First-principles data

HfV3Nb2N6 [P3m1]
functional: PBEsol
DOS within ~0.4 eV of E_F: 0.634 states/eV per atom

TaMo₃S₈ [Pmm2, No. 25]
functional: LDA
DOS within ~0.4 eV of E_F: 0.227 states/eV per atom

NbMoN₂ [Cm, No. 8], +1% biaxial strain parallel to (001)
functional: revPBE
DOS within ~0.4 eV of E_F: 0.384 states/eV per atom

TaW₂MoSe₈ [Pmm2, No. 25], -1% biaxial strain parallel to (010)
functional: GFN1-xTB (tight binding)
DOS within ~0.4 eV of E_F: 0.291 states/eV per atom
total energy per atom referenced to zero strain: 2.254 meV/atom
average in-plane stress (σ_xx + σ_yy)/2 (tensile > 0): -1.898 GPa

Bi₈Se₃Te [P3m1, No. 156]
functional: PBE+D3(BJ)
DOS within ~0.4 eV of E_F: 0.475 states/eV per atom

Sr₂Hg₂CTe [P6̄, No. 174], 0.5 GPa
functional: PBE+D4
DOS within ~0.4 eV of E_F: 0.290 states/eV per atom

VAsCl [Amm2]
functional: LDA
DOS within ~0.4 eV of E_F: 0.847 states/eV per atom
max. atomic spin moment m_s: 0.893 Bohr magnetons

Ge₂Sc₂Te₅ [P3̄m1, No. 164], P3̄m1-type order, 14% pairs of dissimilar atoms
functional: rev-vdW-DF2
DOS within ~0.4 eV of E_F: 0.220 states/eV per atom
energy measured from that of the P3̄m1 ordering with an unlike-pair fraction of 29%: -10.22 meV/atom